Computed values

## pristine tantalum (110) substrate, surface Ta atom (bonded to 10 Ta, and to Cl and Si of the adsorbate; 0.1 Å above the adsorbate-free surface's top heavy atom; one of 2 alike) beside reacted SiH2Cl2 (split into SiH (on Ta), H (on Ta) and 2 × Cl (on Ta)), adsorbed at a surface density of 0.81 × 10¹⁴ per cm²
PBEsol ΔSCF on r2SCAN+rVV10 geometries results
remark: its lab check passed, but had no case like this; other products may be lower
core-level Ta 4f7/2 binding energy (from the Fermi level, calibrated to one measured line): 22.16 eV
core-level Ta 4f7/2 binding-energy shift (relative to the substrate's own line): 0.59 eV